First-principles data

orthorhombic KLiMn$_{2}$O$_{4}$ (Immm) was studied in r2SCAN+U+rVV10, where its formation energy equals -1.95 eV/atom. Within r2SCAN, spinel MgCr$_{2}$S$_{4}$ is found to have a formation energy of -1.25 eV/atom. orthorhombic Hf$_{2}$Ta$_{4}$B$_{13}$ (Cmmm) (no spin) was studied in r2SCAN, where its formation energy equals -0.71 eV/atom. Within r2SCAN, tetragonal Ca$_{3}$Mn$_{2}$P$_{2}$F$_{4}$ (I4/mmm) is found to have a formation energy of -2.77 eV/atom. Within r2SCAN, monoclinic Cu$_{4}$B$_{4}$S$_{7}$ (C2) is found to have a formation energy of -0.24 eV/atom. hexagonal K$_{4}$Na$_{12}$Ba (P-6m2) was studied in r2SCAN, where its formation energy equals 0.03 eV/atom. rhombohedral Bi$_{4}$OSe$_{2}$ (R-3m) was studied in r2SCAN+rVV10, where its formation energy equals -0.38 eV/atom. cubic Ce$_{3}$Si (Pm-3m) was studied in PBE, where its formation energy equals -0.35 eV/atom. Within r2SCAN, Lu4IrAu3 (Pm) (no spin) is found to have a formation energy of -0.95 eV/atom. hexagonal LiV$_{3}$O$_{2}$N$_{2}$ (P6$_{3}$/mmc) was studied in r2SCAN, where its formation energy equals -1.97 eV/atom. Within r2SCAN+rVV10, hexagonal LiSrCl$_{3}$ (P6$_{3}$/mmc) is found to have a formation energy of -2.47 eV/atom. monoclinic Ba$_{3}$Si$_{4}$B$_{4}$O$_{17}$ (C2/c) was studied in r2SCAN, where its formation energy equals -3.01 eV/atom. Within r2SCAN, YTa3N4 (P63/mmc) is found to have a formation energy of -1.43 eV/atom. Within r2SCAN+U+rVV10, orthorhombic CaMn$_{2}$O$_{4}$ (Cmcm) is found to have a formation energy of -2.44 eV/atom. Within r2SCAN, tetragonal K$_{3}$PO$_{4}$ (I-42m) is found to have a formation energy of -2.32 eV/atom. In the lab, K3PO4 (Pnma) shows a formation enthalpy of -2024 kJ/mol (298 K). Within PBEsol, cubic Na$_{3}$Co$_{4}$Ge$_{4}$ (I-43m) is found to have a formation energy of -0.16 eV/atom.